Calculated properties

HSE06 gives H-decorated O vacancy near the interface of amorphous Al2O3 on amorphous SiO2 (in the amorphous Al2O3, 2.1 Å away from interface 1) (remark: one site in one model; a metastable level; the glass itself may hold the carrier; this method missed its lab check) a (+1/0) charge transition level above the VBM of amorphous Al2O3 of 4.96 eV.
HSE06 gives near-interfacial Si-site C in the Al2O3/4H-SiC(0001) system (d = 1.0 Å into 4H-SiC at interface 1 (Si face (0001) facing Al2O3), bonds to 3 C + 1 O) (remark: one site in one model; one charge is only metastable; includes a wider rearrangement of the stack; this method missed its lab check) a (+1/0) charge transition level above the VBM of amorphous Al2O3 of 1.31 eV, a (+1/0) charge transition level below the CBM of amorphous Al2O3 of 4.13 eV, a (0/-1) charge transition level above the VBM of 4H-SiC of 3.66 eV, a 0/-1 transition level below the CBM of 4H-SiC of -0.52 eV, a (0/-1) charge transition level above the VBM of amorphous Al2O3 of 5.26 eV and a (0/-1) charge transition level below the CBM of amorphous Al2O3 of 0.18 eV.